unsupported monoclinic θ-Al2O3(100) film (C2/m, 6 cation layers), indexed on a 11.8 × 2.9 × 5.6 Å cell, 2×1 cell, with 1 × (O replaced by 2 F) on each face per 33 Å² cell
functional: r²SCAN+rVV10
remark: not checked against measurements
vertical distance from cation layer 1 to cation layer 2, counted from the surface and averaged over the upper and lower faces: 2.856 Å
vertical distance from cation layer 2 to cation layer 3, counted from the surface and averaged over the upper and lower faces: 2.866 Å
vertical distance from cation layer 3 to cation layer 4, counted from the surface and averaged over the upper and lower faces: 2.842 Å

free-standing (001) slab of polar orthorhombic (Pca21) ZrO2 with 2 cation layers, polarization along c, 1 OH⁻ adsorbed on the positive surface and 1 H⁺ on the negative surface per 27 Å² cell
functional: r²SCAN+rVV10
remark: not checked against measurements; it may have no barrier to the lower form; only metastable
cation sublattice layer spacing L1–L2 (L1 at the positive face of the polarization P): 2.387 Å

self-supporting (110)-cut sheet of orthorhombic HfO2 (polar space group Pmn2_1, No. 31) made up of 5 layers of cations, Miller indices referred to a 3.4 × 5.1 × 3.8 Å cell, under -3% biaxial strain, clean surfaces
functional: r²SCAN+rVV10
remark: not checked against measurements
vertical distance from cation layer 1 to cation layer 2, counted from the surface and averaged over the upper and lower faces: 2.910 Å
vertical distance from cation layer 2 to cation layer 3, counted from the surface and averaged over the upper and lower faces: 2.957 Å

a free-standing (101) film of 5 cation layers cut from tetragonal (P42/nmc) Hf0.5Zr0.5O2, indexed on a 3.6 × 3.6 × 5.2 Å cell, Hf and Zr in alternate planes, with 3 HCl taken up on each face per 45 Å² cell
functional: r²SCAN+rVV10
remark: not checked against measurements; it may have no barrier to the lower form; sensitive to the arrangement of H; only metastable
out-of-plane distance between metal-ion layers 1 and 2, numbered from the termination with the higher vacuum level: 3.042 Å
out-of-plane distance between metal-ion layers 2 and 3, numbered from the termination with the higher vacuum level: 2.982 Å
out-of-plane distance between metal-ion layers 3 and 4, numbered from the termination with the higher vacuum level: 2.991 Å
out-of-plane distance between metal-ion layers 4 and 5, numbered from the termination with the higher vacuum level: 3.028 Å

a free-standing (210) film of 3 cation layers cut from brookite (Pbca) TiO2, indexed on a 9.2 × 5.4 × 5.1 Å cell, bare
functional: r²SCAN+rVV10
remark: not checked against measurements
vertical distance from cation layer 1 to cation layer 2, counted from the surface and averaged over the upper and lower faces: 3.491 Å

6-cation-layer free-standing (10-10) slab of hexagonal wurtzite ZnO (P63mc), 2×1 cell, with 2 × (O replaced by 2 F) on each face per 34 Å² cell
functional: r²SCAN+rVV10
remark: not checked against measurements
vertical distance from cation layer 1 to cation layer 2, counted from the surface and averaged over the upper and lower faces: 3.063 Å
vertical distance from cation layer 2 to cation layer 3, counted from the surface and averaged over the upper and lower faces: 2.790 Å
vertical distance from cation layer 3 to cation layer 4, counted from the surface and averaged over the upper and lower faces: 2.799 Å